Simulation summary

compound, system, method, remark, initial-state ΔBE(O 1s) vs. the O mean in the defect-free film [eV], "O 1s BE shift (initial state only, same atom, defective minus pristine) [eV]"
amorphous InGaZnO4, "O atom (bonded to 3 Ga; to 1 In and 2 Ga without the defect; 2.89 Å from the defect) at interstitial H (charge -1; as H on metal; nearest metals In at 1.8 Å, Zn at 2.0 Å, Ga at 2.9 Å, Ga at 3.0 Å and Ga at 3.2 Å)", DFT (r2SCAN), "not checked against measurements; a learned potential made the glass; usually not the lowest form at this charge; includes a lasting rearrangement of the glass; without the cell's charged background, about 0.2 eV higher per unit of positive charge; with the core hole its sign may differ", -0.29, -0.13